* Sb2AsS2 (C2/m), +4.5% biaxial strain in the (100) plane: DFT (LDA) theoretical direct band gap 0.458 eV
* Cl5 H1 Si2 (P21/c): HSE06+D3 theoretical direct band gap 6.191 eV
* Pb2SnZnSe4 (P4/mmm): DFT-HSE06 theoretical direct band gap 0.390 eV
* calcium scandium bismuth oxide (Ca2ScBiO6) (Fm-3m): DFT-HSE06 theoretical direct band gap 4.178 eV
* LaHBrI (P-3m1): evGW0@r2SCAN theoretical direct band gap 6.533 eV
* Na2 O6 Te1 Zr1 (R-3): DFT-HSE06 theoretical direct band gap 4.826 eV
* Cd3 Pb2 Se3 Te2 (R3m): TASK theoretical direct band gap 2.182 eV
* AlSCl (R3m), -0.8% uniaxial strain along [11-20]: DD-r2SCANH theoretical direct band gap 6.487 eV, median optical excitation energy 10.68 eV